Calculated properties

Formula & Space group & Functional & Result \\
\hline
KCuPO4 & Cmce & DFT-r2SCAN & root-mean-square displacement of K along one axis at 298 K 0.139 Å; root-mean-square displacement of Cu along one axis at 298 K 0.099 Å; root-mean-square displacement of P along one axis at 298 K 0.094 Å; root-mean-square displacement of O along one axis at 298 K 0.121 Å \\
anti-CdCl2-type Cs2O & - & r2SCAN+rVV10 & root-mean-square displacement of Cs along one axis at 298 K 0.169 Å; root-mean-square displacement of O along one axis at 298 K 0.194 Å \\
CaCl2-type PtO2 & - & DFT-r2SCAN & root-mean-square displacement of Pt along one axis at 298 K 0.045 Å; root-mean-square displacement of O along one axis at 298 K 0.065 Å \\
Mn3O2F4 & P42/mnm & r2SCAN+U & root-mean-square displacement of Mn along one axis at 298 K 0.079 Å; root-mean-square displacement of O along one axis at 298 K 0.095 Å; root-mean-square displacement of F along one axis at 298 K 0.102 Å \\
TiTa2O6 & P4_2/mnm & r2SCAN+U & root-mean-square displacement of Ti along one axis at 298 K 0.066 Å; root-mean-square displacement of Ta along one axis at 298 K 0.067 Å; root-mean-square displacement of O along one axis at 298 K 0.078 Å \\
Y3RuO7 & Amm2 & DFT-r2SCAN & root-mean-square displacement of Y along one axis at 298 K 0.076 Å; root-mean-square displacement of Ru along one axis at 298 K 0.059 Å; root-mean-square displacement of O along one axis at 298 K 0.095 Å \\
Mo2FeB2 & P4/mbm & DFT-r2SCAN & root-mean-square displacement of Mo along one axis at 298 K 0.047 Å; root-mean-square displacement of Fe along one axis at 298 K 0.057 Å; root-mean-square displacement of B along one axis at 298 K 0.063 Å \\
InRhF6 & R-3 & DFT-r2SCAN & root-mean-square displacement of In along one axis at 298 K 0.083 Å; root-mean-square displacement of Rh along one axis at 298 K 0.075 Å; root-mean-square displacement of F along one axis at 298 K 0.112 Å \\
Heusler Ru2VGa & - & DFT-r2SCAN & root-mean-square displacement of Ru along one axis at 298 K 0.053 Å; root-mean-square displacement of V along one axis at 298 K 0.062 Å; root-mean-square displacement of Ga along one axis at 298 K 0.062 Å \\
BaMg2F6 & P4/mmm & DFT-r2SCAN & root-mean-square displacement of Ba along one axis at 298 K 0.084 Å; root-mean-square displacement of Mg along one axis at 298 K 0.088 Å; root-mean-square displacement of F along one axis at 298 K 0.111 Å \\
corundum (Al2O3) & - & DFT-r2SCAN & root-mean-square displacement of Al along one axis at 298 K 0.053 Å; root-mean-square displacement of O along one axis at 298 K 0.057 Å \\
CuGeAsS & R3m & DFT-r2SCAN & root-mean-square displacement of Cu along one axis at 298 K 0.118 Å; root-mean-square displacement of Ge along one axis at 298 K 0.092 Å; root-mean-square displacement of As along one axis at 298 K 0.091 Å; root-mean-square displacement of S along one axis at 298 K 0.098 Å \\
UFe3B2 & P6/mmm & DFT-r2SCAN & root-mean-square displacement of U along one axis at 298 K 0.067 Å; root-mean-square displacement of Fe along one axis at 298 K 0.071 Å; root-mean-square displacement of B along one axis at 298 K 0.075 Å \\
La3YO6 & R-3 & DFT-r2SCAN & root-mean-square displacement of La along one axis at 298 K 0.071 Å; root-mean-square displacement of Y along one axis at 298 K 0.070 Å; root-mean-square displacement of O along one axis at 298 K 0.088 Å \\
AgZnScF6 & P-31c & DFT-r2SCAN & root-mean-square displacement of Ag along one axis at 298 K 0.137 Å; root-mean-square displacement of Zn along one axis at 298 K 0.126 Å; root-mean-square displacement of Sc along one axis at 298 K 0.123 Å; root-mean-square displacement of F along one axis at 298 K 0.150 Å \\
Sr4P2Te & Fd-3m & r2SCAN+rVV10 & root-mean-square displacement of Sr along one axis at 298 K 0.139 Å; root-mean-square displacement of P along one axis at 298 K 0.137 Å; root-mean-square displacement of Te along one axis at 298 K 0.151 Å \\